DFT results

Formula  Symmetry  Theory  Mean atomic volume [Å³/atom]
orthorhombic GdBi$_{3}$O$_{4}$Cl$_{4}$  Pmm2  r2SCAN+rVV10  18.3
CdI2-type CoI$_{2}$  -  r2SCAN+rVV10  30.6
tetragonal KCuBrCl$_{2}$  I4/mcm  r2SCAN+rVV10  24.0
TaCoB  P-62m  DFT (PBE)  11.0